formula; space group; system; theory; remark; result
CaCuY2; P4/mmm; point defect Va_Cu^{0}, periodic cell with 32 atoms; DFT-PBEsol; -; electronic density of states near the Fermi level (within about 0.4 eV) 1.332 states/eV per atom
Al2CuNiPt2Ti2; P-4m2; point defect Ag_Ni, 1 out of 4; DFT-HSE06; -; electronic density of states near the Fermi level (within about 0.4 eV) 0.373 states/eV per atom
AlCu2Ni; Cm; point defect Va_Cu^{0} (next to 3 Al and 9 Cu), periodic cell with 36 atoms; r2SCAN+rVV10; -; electronic density of states near the Fermi level (within about 0.4 eV) 0.501 states/eV per atom
Au4Cu2LiZn2; C2/m; -; DFT-HSE06; -; "electronic density of states near the Fermi level (within about 0.4 eV) 0.220 states/eV per atom; ΔE_mix vs. C2/m Au4Cu2Zn3 and C2/m Au4Cu2Li3 -5.730 meV atom⁻¹"
OSn2Ti6; Fm-3m; point defect Va_Sn^{0}, periodic cell with 36 atoms; DFT (LDA); -; electronic density of states near the Fermi level (within about 0.4 eV) 1.046 states/eV per atom
In2OY6; Fm-3m; point defect Si_In, 1 out of 8; DFT-r2SCAN; -; electronic density of states near the Fermi level (within about 0.4 eV) 0.894 states/eV per atom
CrFeW; Imma; -; rev-vdW-DF2; -; electronic density of states near the Fermi level (within about 0.4 eV) 1.173 states/eV per atom
Cu2I3; Cc; -; DFT-r2SCAN; -; electronic density of states near the Fermi level (within about 0.4 eV) 0.873 states/eV per atom
Mo2Si3Ti3; Amm2; point defect Va_Si^{0} (site 3 of 4), periodic cell with 32 atoms; DFT-r2SCAN; -; electronic density of states near the Fermi level (within about 0.4 eV) 0.719 states/eV per atom
Ti2Cu3Al3; Pmmm; neutral Cu-on-Ti antisite, 32-atom cell; HSEsol; -; electronic density of states near the Fermi level (within about 0.4 eV) 0.479 states/eV per atom
Se4Sn3; R-3m; point defect Va_Se^{0} (6-fold site), periodic cell with 28 atoms; r2SCAN+rVV10; -; electronic density of states near the Fermi level (within about 0.4 eV) 0.404 states/eV per atom
GeIn2SnTe4; P2/m; point defect Sb_Ge, 1 out of 4; HISS; -; electronic density of states near the Fermi level (within about 0.4 eV) 0.320 states/eV per atom
SrCuO2; Cmcm; Pt substituting for Cu, 1 in 8; DFT-HSE06; -; electronic density of states near the Fermi level (within about 0.4 eV) 0.131 states/eV per atom
HfIn4Mg3; C2/m; point defect Zn_In, 1 out of 16; DFT-r2SCAN; -; electronic density of states near the Fermi level (within about 0.4 eV) 0.420 states/eV per atom
Mg3AuAg2; P-3m1; neutral Ag vacancy (site 1 of 3), 36-atom cell; DFT-HSE06; doubtful; electronic density of states near the Fermi level (within about 0.4 eV) 0.243 states/eV per atom
Au2Nb; P6/mmm; -; DFT-r2SCAN; -; electronic density of states near the Fermi level (within about 0.4 eV) 0.345 states/eV per atom
Co3Si; P63/mmc; point defect Ru_Si, 1 out of 6; DFT-PBEsol; -; electronic density of states near the Fermi level (within about 0.4 eV) 1.371 states/eV per atom
Ba3O9Ti4; R-3m; point defect Va_Ti^{0} (site 2 of 2), periodic cell with 32 atoms; DFT-r2SCAN; -; "electronic density of states near the Fermi level (within about 0.4 eV) 0.218 states/eV per atom; spin polarization near the Fermi level 70.97 %; net μ_spin per cell 4 Bohr magnetons; maximum local spin moment 0.602 Bohr magnetons"
Ag7Au3In2; P3m1; point defect Au_i^{0}, periodic cell with 48 atoms; DFT-HSE06; -; electronic density of states near the Fermi level (within about 0.4 eV) 0.256 states/eV per atom
Sb2TaTi5; P-4m2; point defect Ti_Sb^{0}, periodic cell with 32 atoms; DFT-PBEsol; -; electronic density of states near the Fermi level (within about 0.4 eV) 1.340 states/eV per atom
C3Hf7N5Zr; P3m1; point defect O_N (site 1 of 5), O doping level: 5%; DFT-PBEsol; -; electronic density of states near the Fermi level (within about 0.4 eV) 0.261 states/eV per atom
Al2CoCu3Hf2; P3m1; -; HSE12s; -; electronic density of states near the Fermi level (within about 0.4 eV) 0.407 states/eV per atom
Au4BaBi; F-43m; -; DFT-PBEsol; -; "electronic density of states near the Fermi level (within about 0.4 eV) 0.311 states/eV per atom; Voigt–Reuss–Hill shear modulus 25.05 GPa; Young's modulus (Voigt–Reuss–Hill average) 69.13 GPa; C11 124.5 GPa; C12 81.71 GPa; C44 27.84 GPa"
Co3CuPd2Se8; R3m; point defect Pd_i^{0}, periodic cell with 28 atoms; DFT (LDA); -; electronic density of states near the Fermi level (within about 0.4 eV) 0.491 states/eV per atom